* Sn3TiS5Se3 in No. 160: GGA-PBEsol calculated Eg (direct) 0.202 eV
* CdNa2STe in No. 156: HSE06 calculated Eg (direct) 2.192 eV
* SnPb2CaTe4 in No. 10, +2.4% uniaxial strain along [001], other dimensions held: HSE06 calculated Eg (direct) 0.967 eV, E_strained − E_unstrained 4.246 meV per atom, tension-positive uniaxial stress 1.644 GPa
* HfBa2S2Se2 in No. 139: TASK calculated Eg (direct) 1.501 eV